Tl2Se3 (thallium(III) selenide) (P-1), As_Se (site 2 of 2), substituted fraction x = 1/18 / r2SCAN / total magnetic moment per cell: 0.999 Bohr magnetons / maximum local spin moment: 0.260 Bohr magnetons
CsAcS2 (R-3m), As_S, substituted fraction x = 1/14 / r2SCAN / total magnetic moment per cell: 1 Bohr magnetons
LiTiFePt (F-43m), Sc substituting for Ti, 1 in 8 / PBEsol (remark: doubtful) / total magnetic moment per cell: 5.099 Bohr magnetons
Li2MnSiO4 (Pmn21), Cu substituting for Mn, 1 in 4 / vdW-DF-cx (remark: doubtful: the moment doesn't fit the electron count, so bands are partly filled on this k-mesh) / total magnetic moment per cell: 14.66 Bohr magnetons / maximum local spin moment: 4.338 Bohr magnetons